Computed values

In4N2AsSb (space group Pmm2), Te substituting for As, 1 in 4 / rMS-RPBEl (remark: doubtful: it includes the strain energy of another functional's geometry) / substitution energy 0.07 eV
Ca3Mg2Ga (space group C2/m, #12), Li_Ga defect, 1-in-6 replacement / r²SCAN / substitution energy 0.93 eV
titanium monotelluride (space group P4/nmm, #129), neutral C_i defect, 32-atom simulation cell, Ti-rich chemical potentials / r2SCAN+D3(BJ) / formation enthalpy 1.78 eV
antimony oxysulfide (space group Cmc21, #36) / TASK / strong-absorption onset (α = 10 μm⁻¹) 2.478 eV / reflectivity at 589 nm 29.95 % / n(589 nm) 3.414 / extinction coefficient κ (λ = 589 nm) 0.103 / n(193 nm) 1.747 / extinction coefficient κ (λ = 193 nm) 2.096 [experiment: Sb2OS2 (kermesite, P-1): refractive index 2.75 (at 589 nm, anisotropic crystal)]
Li4Tl2Al2Se5S3 (space group P1, #1) / r²SCAN (remark: doubtful: it includes the strain energy of another functional's geometry) / heat of formation -1.06 eV atom⁻¹
Nb5Te4 (space group I4/m, #87), Y_Nb defect (7-fold site), 1-in-15 replacement / HSE (remark: doubtful: the cells may differ in a second way, such as a distortion that only some of them made, so their differences needn't come from the stated change) / electronic DOS in a window of about ±0.4 eV centered on the Fermi energy 0.271 states/eV per atom
Ir2CuO6 (space group P42/mnm, #136) / r²SCAN / lattice parameter along the a axis 4.465 Å / unit cell dimension c 9.334 Å / ρ_calc 9.708 g/cm^3 / average distance from each atom to its closest neighbor 1.921 Å / minimum atomic pair distance r_min 1.908 Å
MnRuCoSn (space group F-43m, #216) / GGA-PBEsol / lattice parameter along the a axis 6.046 Å
Co3Ag3Cu (space group R3m, #160), (11-20) slab, slab thickness = 4.0 Å / r²SCAN / electronic DOS in a window of about ±0.2 eV centered on the Fermi energy 0.411 states/eV per atom / highest spin magnetic moment among all atomic sites 2.095 Bohr magnetons
Ga5AlP4As2 (space group Pm, #6) / WC / calculated maximum bandgap in the neighbourhood of the Fermi energy 1.242 eV / calculated occupied-unoccupied gap 1.242 eV
Hf2TiNi2 (space group Immm, #71), (001) slab, slab thickness = 12.6 Å / LDA / calculated band gap 0.00 eV
CaAlSiO4F (space group C2/c) / mBJ / average electron effective mass 0.58 m0
Ca8Zn6CdIn (space group Cmmm, #65) / PET-MAD-S 1.6 (machine-learned potential) / heat of formation -0.30 eV atom⁻¹
Au6Sn2Bi (space group C2/c, #15), (001) slab, slab thickness = 14.0 Å / HSE / electronic DOS in a window of about ±0.2 eV centered on the Fermi energy 0.286 states/eV per atom
potassium dititanate (space group C2/m, #12), (010) slab, slab thickness = 3.8 Å / r2SCAN+D3(BJ)-ATM / IP 4.89 eV
Nb4O5 (space group P42/nmc, #137), Hf_Nb defect, 1-in-16 replacement / r2SCAN+SOC (remark: doubtful: it includes the strain energy of another functional's geometry) / substitution energy -1.33 eV